{"formula": "(111)-oriented bixbyite In2O3 with 1.7 oxygen atoms per nm² of its clean surface exchanged for fluorine at 2 F per O", "case": "1.78 nm² slab cell", "xc": "r2SCAN+rVV10", "remark": "from a provisional projection", "mean ICOHP of the intact In–O back bonds before modification, for surface In bonded to 1 F of the added atoms [eV]": -3.48, "mean ICOHP of the intact In–O back bonds after modification, for surface In bonded to 1 added F [eV]": -3.52}
{"formula": "Ir", "sg": "#225", "case": "self-supporting film (orientation (110), thickness 1.09 nm), 8 atomic layers thick, top surface covered by an ordered chlorine overlayer at 9.5 atoms nm⁻², T = 300 K, current ∥ [001]", "xc": "RPBE on rescaled r2SCAN geometries", "remark": "not checked against measurements; functionals differ widely on its moments; the adsorbed atoms are so close that they probably repel and overlap", "ballistic conductance divided by width (Gb/W) [G₀/nm]": 15.2, "G_ballistic/A [×10¹⁵ S/m²]": 1.07, "Sharvin conductance per unit area relative to the bulk value": 0.532, "conductivity relative to bulk at the same constant relaxation time": 0.247}
{"formula": "ZnInGaO4", "sg": "#160", "case": "aluminum atom occupying a zinc lattice site, each chemical potential set to the energy per atom of the pure element", "xc": "HSE06", "remark": "not checked against measurements", "defect formation energy E^f for a mid-gap Fermi level [eV]": -4.83, "defect charge state q (EF at midgap) [e]": 1, "energy of formation for net charge +1 with the electron chemical potential at the VBM [eV]": -6.35}
{"formula": "thiophene adsorbed on amorphous SiO2 with 4.1 OH per nm²", "case": "coverage 0.69 per nm², intact", "xc": "r2SCAN+rVV10", "remark": "one small patch, and a learned potential made the glass; the surface is metastable, as it has a lower form", "surface deformation energy [eV]": 0.02, "distortion energy of the adsorbate, E_dist,ads [eV]": 0.01, "interaction energy of the deformed adsorbate and surface [eV]": -0.67, "nonlocal dispersion component of E_ads [eV]": -0.36}
{"formula": "gas-phase dissociation 1-C4F8 → CF3CF2CFCF + F", "case": "parent molecule: octafluoro-1-butene", "xc": "B2GP-PLYP-D3(BJ)//ωB97X-D3(BJ)", "remark": "not checked against measurements", "bond strength (BDE, 0 K) [eV]": 5.36}
{"formula": "ideal flat Al-terminated NiAl(100) surface in the CsCl-type phase, free of adsorbates", "case": "1×1 surface unit cell", "xc": "r2SCAN", "remark": "not checked against measurements", "interband reflection fraction for electrons": 0.00}
{"formula": "CaSb2", "sg": "#11", "case": "DFT-r2SCAN optimised structure, b0 < a0 < c0", "xc": "r2SCAN+SOC + Boltzmann transport with a constant mean free path", "remark": "the same calculation in r2SCAN missed its lab check; without dispersion, so weakly bound layers or chains may lie too far apart; so anisotropic that a polycrystal's value can lie far from the mean", "apparent Hall density at T = 295 K based on the magnitude of the average RH [×10²² cm⁻³]": 0.612, "Hall-effect mobility at 295 K per nm of carrier mean free path [cm2/V·s]": 1.42}
{"formula": "amorphous Ta2O5 with 4.7 OH/nm²", "case": "reaction [C2H3O2]* + MoCl5 → Cl* + [C2H3O2]MoCl4* at a full inhibitor layer of acetic acid (bound by AcOH + OH* → C2H3O2* + H2O; 3.9 per nm²), 1.27 nm² supercell, gas pressure 10 Pa", "xc": "transition-state theory on rev-vdW-DF2//r2SCAN+rVV10", "remark": "not checked against measurements; from a constrained structure, not a true saddle; one patch of a glass that a learned potential made; the slab has a lower form; with estimated vibrations", "Arrhenius activation energy of the reaction from the adsorbed state at 400 °C [eV]": 0.63, "log10 of the surface reaction rate constant relative to the adsorbed state, k in s⁻¹, T = 400 °C": 8.5, "log10(r_fwd / s⁻¹) per site at 400 °C, reverse reaction neglected": 3.7}
{"formula": "interstitial Na atom in hydrogenated amorphous carbon (a-C:H) containing 36 at.% H", "case": "charge state 0, ground-state site in each structural model, averaged over models", "xc": "r2SCAN", "remark": "the glass is a bond-switching model; charge or spin leaves the guest in some cells", "net atomic charge of Na from Bader analysis [e]": 0.88, "total magnetic moment [Bohr magnetons]": 1}
{"formula": "bare (0001) face of ruthenium", "case": "reaction [C3H8N]* + HfCl4 → Cl* + [C3H8N]HfCl3* at a full inhibitor layer of trimethylamine (bound by NMe3 → C3H8N* + ½ H2; 3.2 per nm²), in-plane cell area 1.57 nm²", "xc": "optB88-vdW//r2SCAN+rVV10", "remark": "not checked against measurements; the top may be a constrained point on the way into the layer", "apparent activation energy relative to the separated reactants [eV]": -0.18}
{"formula": "Rh(111) (A1)/NiSi(010) (MnP prototype) heterojunction", "case": "stacking from bottom to top, 23:5 coincidence cell, strain ≤ 0.4%, close-packed rows rotated by 3° from one crystal to the next", "xc": "PBEsol", "remark": "the same calculation in r2SCAN missed its lab check; an idealized interface; a lower structure may exist", "Wad (NiSi on Rh) [J m-2]": 4.36}
{"formula": "rutile TiO2 with 1 Sr for Ti and 2 F for O in 16 formula units", "case": "lowest arrangement found, stress-free, space group P1, the ideal rutile cell's axes a ≤ b, single domain at 0 K and fixed strain", "xc": "r2SCAN+rVV10 with PBEsol's Born charges and ε∞", "remark": "this method missed its lab check; the rutile cell can't hold a distortion that may lower it; undoped rutile TiO2 comes out much too soft", "min. principal dielectric constant (static)": 60.1, "principal static dielectric constant ε2 (ε1 ≤ ε2 ≤ ε3)": 222, "static dielectric constant εs (largest principal component)": 740}